Calculated properties

r2SCAN meta-GGA run on (2 1 1)-oriented Ca3SbO surface (space group Pm-3m) finished: surface energy = 0.36 J/m2
r2SCAN meta-GGA run on Pd2GeSi (space group Pmc21), (120) surface finished: surface energy = 1.18 J/m2
r2SCAN meta-GGA run on (1 1 1)-oriented LiNiSn surface (space group F-43m), spin polarisation off finished: surface energy = 0.85 J/m2
r2SCAN meta-GGA run on (2 1 3)-oriented Ti4Al3Si5 surface (space group Amm2) finished: surface energy = 1.63 J/m2
r2SCAN meta-GGA run on (0001)-oriented Eu3Sc4O9 surface (space group R3) (remark: may be polar) finished: surface energy = 1.25 J/m2
r2SCAN meta-GGA run on (3 3 1)-oriented In3AlAs4 surface (space group P-43m) (remark: may be polar) finished: surface energy = 0.79 J/m2
DFT (PBEsol) run on (10-11)-oriented PtCu surface (space group P-6m2) finished: surface energy = 1.97 J/m2
r2SCAN meta-GGA run on sodium lanthanum titanate (NaLaTi2O6) (space group R32), (01-18) facet finished: surface energy = 1.16 J/m2